Computed values

A (100) slab of GeTe (germanium telluride) (thickness ≈ 12 Å) was studied in rev-vdW-DF2, where its a equals 4.230 angstrom, its cell parameter along the b axis equals 4.310 angstrom, its mean nearest-neighbour (NN) spacing equals 2.779 angstrom and its thickness excluding van der Waals radii equals 9.136 angstrom.
Within GGA-PBE, Mn(Co) in tetragonal CoFeTi2 in No. 123 (Mn doping level: 25%) is found to have an a of 4.196 angstrom, a cell parameter along the c axis of 2.963 angstrom, an average distance from the dopant site to its 8 nearest neighbors of 2.551 angstrom and a per-atom volume change ΔV/V0 of -0.448 %.
Within r²SCAN, N substituting for O (next to 1 Zr) in Pb2ZrTiO6 in I4mm (1 in 18) is found to have an a of 5.683 angstrom, a cell parameter along the c axis of 8.427 angstrom, an average distance from the dopant site to its nearest neighbor of 2.071 angstrom and a per-atom volume change ΔV/V0 of 0.322 %.
Within LDA, cubic KCl (potassium chloride) in No. 221 is found to have an a of 3.626 angstrom.
Within PBE+D3(BJ), hexagonal HfSe2 (hafnium diselenide) in No. 194 is found to have an a of 3.636 angstrom, a cell parameter along the c axis of 12.71 angstrom, a crystal density of 7.675 g cm⁻³, a mean nearest-neighbour (NN) spacing of 2.688 angstrom and an average interlayer spacing of 6.357 angstrom. In the lab, HfSe2 (P-3m1) shows a density of 7.46 g/cm³.
Bi substituting for Ti in tetragonal PbTiO3 in P4mm (1 in 6) was studied in GGA-PBE, where its a equals 3.882 angstrom, its cell parameter along the c axis equals 4.942 angstrom, its average distance from the dopant site to its nearest neighbor equals 2.105 angstrom and its per-atom volume change ΔV/V0 equals 5.951 %.
Within GGA-PBEsol, Ti(Zr) (site 2 of 3) in triclinic Zr5HfN6 in No. 2 (1-in-10 replacement) is found to have an a of 3.196 angstrom, a cell parameter along the b axis of 5.538 angstrom, a cell parameter along the c axis of 8.452 angstrom, an average distance from the dopant site to its 6 nearest neighbors of 2.223 angstrom and a per-atom volume change ΔV/V0 of -1.540 %.
N substituting for O (next to 3 Si) in SnSi3O8 in C2/m (6.25% N) was studied in GGA-PBE, where its a equals 8.702 angstrom, its cell parameter along the b axis equals 5.726 angstrom, its cell parameter along the c axis equals 4.404 angstrom, its average distance from the dopant site to its 3 nearest neighbors equals 1.910 angstrom and its per-atom volume change ΔV/V0 equals 0.793 %.